compound & case & method & remark & photon energy at which the O K-edge absorption cross section first reaches 0.25 Mb [eV] & O K-edge XAS intensity-weighted average energy (IWAE, 528–548 eV) [eV] & photon energy of the 1st of 2 absorption maxima at the oxygen K edge [eV] & E_peak (O K-edge XAS, 2nd of 2 peaks) [eV] \\
\hline
a-InGaZnO₄ at a low density of 4.75 g/cm³ & O atom (neighbours Ga at 1.80 Å (which has 4 O), Ga at 1.86 Å (4 O), Ga at 2.27 Å (4 O); 2.59 Å from the defect) at an O vacancy (charge 0; the missing O was bonded to 2 In and 1 Ga; nearest metals Ga at 1.4 Å, In at 2.0 Å, In at 2.0 Å, Ga at 3.1 Å and Zn at 3.1 Å), broadened by 1 eV, energy scale aligned to the experimental peak of ZnO & LAK with a full core hole on r²SCAN geometries & such values missed their lab check; a learned potential made the glass & 531.47 & 538.18 & 534.2 & 537.2 \\